First-principles data

r2SCAN+rVV10 run on amorphous Si3N4 with 4.3 NH2 and 4.3 NH per nm², reaction N-H* + Si(nBu)(OH)3 → N-Si(nBu)(OH)2* + H2O (Si(nBu)(OH)3 = butyltrihydroxysilane), 1.16 nm² cell (remark: not checked against measurements; its edge-sharing tetrahedra may be unusually reactive; one patch of a glass that a learned potential made; the slab has a lower form) finished: energy of the adsorbed products relative to the separated reactants = -0.82 eV, reaction energy between isolated reactants and isolated products = -0.27 eV, E_des of the gaseous product = 0.56 eV
PBEsol on HSE06 geometries run on elemental silicon (Si), In_Si–In_Si, charge -1, spin 1/2, about D3d symmetry finished: total indium spin population = 0.40 electrons, total silicon spin population = 0.60 electrons
detailed balance with unit sticking on RPBE//rev-vdW-DF2 run on N2H4 adsorbate on Mo(111) (remark: the same calculation in rev-vdW-DF2 missed its lab check on binding energies) finished: log₁₀ of the desorption rate coefficient in s⁻¹ at 200 °C = 10.1, log₁₀ of the desorption rate coefficient in s⁻¹ at 300 °C = 11.2, log₁₀ of the desorption rate coefficient in s⁻¹ at 400 °C = 12.0
ωB97M-V//ωB97X-D3(BJ) run on gas-phase dissociative electron attachment e⁻ + Zn(OH)(Me-amd) → Zn(Me-amd)⁻ (rearranged) + OH, Me-amd: N,N'-dimethylacetamidinato (remark: not checked against measurements) finished: reaction threshold energy from thermochemistry at 0 K = 2.89 eV
r2SCAN with a full core hole run on amorphous 2:1:1 indium-gallium-zinc oxide, O atom (of those within 4 Å) whose 1s level changes most at an O vacancy (charge +2) (remark: such values missed their lab check; a learned potential made the glass; some sites aren't minima in HSE06; some sites include a lasting rearrangement of the glass) finished: mean O K-edge XAS centroid shift over 16 sites, relative to the same atom in the defect-free structure = -0.02 eV, O K-edge XANES centroid shift vs. the same atom without the defect (min of 16 sites) = -0.39 eV, defect-induced shift of the O K-edge XAS centroid for the same atom (highest of 16 sites) = 0.57 eV, O K-edge NEXAFS centroid shift scatter (1σ, N = 16 sites) = 0.27 eV
DFT (r2SCAN) run on magnesium monoxide (MgO), interstitial As (As_i) diffusion, path: the lowest for long-range travel, charge -1 (remark: not checked against measurements) finished: lowest principal value of the migration dipole tensor, P_saddle − ⟨P_ground⟩ with the ground state averaged over its orientations (positive when it dilates the lattice) = -3.1 eV, middle eigenvalue of ΔP = P_saddle − ⟨P_ground state⟩, with ⟨ ⟩ the average over orientations (positive for lattice expansion) = -0.9 eV, largest principal value of the saddle-point elastic dipole tensor relative to the orientationally averaged ground-state dipole tensor (positive for lattice expansion) = 15.7 eV
r2SCAN with HSE06 band edges run on alpha-gallia, point defect Cl_i, in the growth that favours it most, with chemical potentials relative to the elements of -1.2 eV for Cl (remark: a lower state may be missing; the guest may have taken a host atom's site; not checked against measurements) finished: E_f(q = -1, E_F = E_VBM) = 11.19 eV
ωB97M-V//ωB97X-D3(BJ) run on dissociative attachment of a free electron to MoH2F (gas phase, products MoH2⁻ and F) (remark: not checked against measurements) finished: reaction threshold energy from thermochemistry at 0 K = 4.22 eV